DFT results

Zn2Pd (space group C2/m, monoclinic)
functional: SG4
density of states within about 0.2 eV of the Fermi level: 0.339 states/eV per atom

NbNaCs2OBr5 (space group I4mm, tetragonal)
functional: LDA
remark: doubtful: the average over energy may be far from the value at the Fermi level itself, and can even change the other way
density of states within about 0.2 eV of the Fermi level: 0.474 states/eV per atom

Cd3SbCl3 (space group Pm-3m, cubic), in the Cd3SbBr3 lattice
functional: WC
density of states within about 0.2 eV of the Fermi level: 0.131 states/eV per atom

AlRhZr (space group P-62m, hexagonal)
functional: GGA-PBEsol
density of states within about 0.2 eV of the Fermi level: 0.611 states/eV per atom

Ge3Si2C (space group Cm, monoclinic), -1% isotropic strain within the (001) plane
functional: r²SCAN
density of states within about 0.2 eV of the Fermi level: 0.064 states/eV per atom
energy relative to the unstrained cell: 2.615 meV/atom
mean in-plane stress, positive in tension: -2.314 GPa

In2AgSb (space group Amm2)
functional: r²SCAN
remark: doubtful
density of states within about 0.2 eV of the Fermi level: 0.260 states/eV per atom

CuMgSTe (space group P4/mmm, tetragonal), under an applied pressure of 4.5 GPa
functional: HSE
density of states within about 0.2 eV of the Fermi level: 0.276 states/eV per atom
mean Fermi velocity: 6.936 10⁵ m/s

NiPdYBaO5 (space group P4mm, tetragonal), in the BaYCuNiO5 lattice
functional: vdW-DF
density of states within about 0.2 eV of the Fermi level: 0.263 states/eV per atom

PdCo2Pt5Ni2 (space group P2/m), -1% uniaxial strain along [100]
functional: HSE
density of states within about 0.2 eV of the Fermi level: 0.277 states/eV per atom
spin polarisation near the Fermi level: -3.44 %
largest spin moment on one atom: 2.461 μB
energy relative to the unstrained cell: 1.059 meV/atom
uniaxial stress, positive in tension: -1.875 GPa

TaNbC2 (space group C2/m)
functional: GGA-PBEsol
density of states within about 0.2 eV of the Fermi level: 0.430 states/eV per atom

AuAg3La4 (space group P4/mmm, tetragonal), under an applied pressure of 4 GPa
functional: BEEF-vdW
density of states within about 0.2 eV of the Fermi level: 1.150 states/eV per atom

Sn3Rh7 (space group C2/m, monoclinic), under an applied pressure of 6 GPa
functional: r²SCAN
density of states within about 0.2 eV of the Fermi level: 0.562 states/eV per atom

Sn4AuNi2 (space group R-3m, rhombohedral), +2.4% isotropic strain within the (11-20) plane
functional: LDA
density of states within about 0.2 eV of the Fermi level: 0.408 states/eV per atom

CdAg4As2 (space group R-3m), on the lattice of MgAg4As2
functional: HSE
density of states within about 0.2 eV of the Fermi level: 0.111 states/eV per atom

HgCo2RhSc4 (space group R-3m, rhombohedral), -1.2% isotropic strain within the (0001) plane
functional: GGA-PBEsol
density of states within about 0.2 eV of the Fermi level: 0.637 states/eV per atom
spin polarisation near the Fermi level: -4.00 %
largest spin moment on one atom: 0.289 μB
energy relative to the unstrained cell: 2.664 meV/atom
mean in-plane stress, positive in tension: -2.116 GPa

ordered Ge0.5Sn0.5S0.5Se1.5 (space group Cm, monoclinic), in the TiSnSSe3 lattice
functional: rev-vdW-DF2
density of states within about 0.2 eV of the Fermi level: 0.147 states/eV per atom